MACE-MPA-0 (machine-learned potential) run on tetragonal hafnium niobium oxide (Hf3NbO8) in P-4m2, tetragonal finished: lowest zone-center optical phonon frequency (negative if imaginary) = -39.97 1/cm
TPSS run on MgCdW2O8 in P2 (remark: doubtful) finished: m_h* (harmonic average over directions) = 2.301 mₑ